Within DFT-PBEsol, a neutral S vacancy defect (VS) (4-fold site) in monoclinic Au1 K1 S3 (C2/c) (supercell size: 30 atoms) is found to have a calculated maximum gap around the Fermi energy of 1.372 eV and a calculated E_LUMO − E_HOMO of 1.372 eV.
A neutral Nb vacancy defect (VNb) in monoclinic Ba2 Li3 N4 Nb1 (C2/c) (supercell size: 60 atoms) was studied in DFT-PBEsol (remark: doubtful: a label or description may not fit the structure that was computed), where its total spin magnetic moment of the cell equals 5 μB and its largest atomic spin magnetic moment equals 0.856 μB.
Within vdW-DF-cx, the (010) face of orthorhombic Sc2Te3 (scandium(III) telluride) (Immm) (film 8.7 angstroms in thickness) is found to have an E_vac − E_VBM of 5.01 eV.
Within DFT-r2SCAN, orthorhombic SbPS4 (antimony thiophosphate) (C2221) is found to have an electron effective mass m* of 0.60 m_e.
Within r2SCAN0, a neutral O vacancy (5-fold site) in Fr2TlTaO4 (Imm2) (32-atom cell) (remark: doubtful) is found to have a calculated maximum gap around the Fermi energy of 3.028 eV.
Within DFT-HSE06, orthorhombic Au2 Cu3 Pd3 (Cmmm) is found to have an electronic density of states near the Fermi level (within about 0.4 eV) of 0.273 states/eV per atom.
Within DFT-HSE06, a (10-10)-oriented rhombohedral La1 Na1 Se2 surface (R-3m) (film 12.5 angstroms in thickness) is found to have a calculated VBM–CBM gap of 2.62 eV.
Within DFT-r2SCAN, Pt3Al (I4/mcm) is found to have an electronic density of states near the Fermi level (within about 0.4 eV) of 0.478 states/eV per atom.
Within DFT-HSE06, the (100) surface of PdAu2Zn6 (C2/m) (4.2 Å film) is found to have a workfunction of 3.96 eV.
NbCuSn (Pnma) was studied in r2SCAN+SOC, where its electronic density of states near the Fermi level (within about 0.4 eV) equals 0.283 states/eV per atom.
a (110)-oriented cubic Co1 Rh1 Sn1 Ti1 surface (F-43m) (film 8.7 angstroms in thickness) was studied in DFT (LDA) (remark: not the ground state), where its electronic density of states near the Fermi level (within about 0.2 eV) equals 0.822 states/eV per atom and its largest atomic spin magnetic moment equals 0.001 μB.
Within DFT-r2SCAN, a (110)-oriented tetragonal Al2 Co3 Mo1 surface (P4/mmm) (film 7.7 angstroms in thickness) is found to have a workfunction of 4.76 eV.
Within DFT-PBEsol, monoclinic YS2 (yttrium disulfide) (C2/m) is found to have an atomic volume of 22.1 Å3/atom.
Within DFT-PBEsol, tetragonal La1 Mn1 N1 P1 (P4/nmm) is found to have a lattice parameter along the a axis of 3.767 angstrom and a unit-cell edge length c of 8.174 angstrom.
a (10-10)-oriented trigonal Al4 Fe3 Mn2 surface (P-3m1) (film 3.5 angstroms in thickness) was studied in DFT-r2SCAN (remark: doubtful: it includes the strain energy of another functional's geometry), where its surface energy per unit area equals 1.97 J m-2.
The (10-11) surface of Cu6Zn (R-3) (12.7 Å film) was studied in BEEF-vdW, where its workfunction equals 4.50 eV.
monoclinic Ga2 Ni4 Sr1 Y2 (C2/m) was studied in vdW-DF2 (remark: doubtful: it includes the strain energy of another functional's geometry), where its formation energy equals -0.47 eV per atom.
P-site As (AsP) (site 3 of 3) in rhombohedral Al3 Ga4 P7 (R3) (site fraction 1/21) was studied in vdW-DF2, where its ΔE_sub equals 0.29 eV.
Within DFT-HSE06, tetragonal Al1 As2 In2 P1 (I-4m2) is found to have an atomic volume of 25.5 Å3/atom.
Measurements on Au (Fm-3m) find a mean surface energy of 1.35 J/m² (solid-vapor interface). The (10-10) face of Au (gold) (film 11.1 angstroms in thickness) was studied in TM (remark: doubtful: it includes the strain energy of another functional's geometry), where its surface energy per unit area equals 1.36 J m-2.
Within DFT-r2SCAN, Cd substituting for Mg in MgRh6SiAs3 (P-6m2) (25% Cd) is found to have a lattice parameter along the a axis of 7.231 angstrom, a unit-cell edge length c of 3.610 angstrom, an average distance from the impurity site to the 12 nearest atoms of 3.022 angstrom and a relative change in volume per atom of 0.230 %.
Within HSE12s, tetragonal Rh5 Sc1 Ti4 (P4/mmm) is found to have a calculated VBM–CBM gap of 0.00 eV.
Pd2PtCu2 (Pm) was studied in DFT-HSE06 (remark: doubtful: the k-mesh, or the interpolation on it, may be too coarse), where its electronic density of states near the Fermi level (within about 0.4 eV) equals 0.590 states/eV per atom.
rhombohedral CaI2 (calcium iodide) (R-3m) was studied in HSE06+D3, where its calculated minimum direct band gap equals 5.238 eV.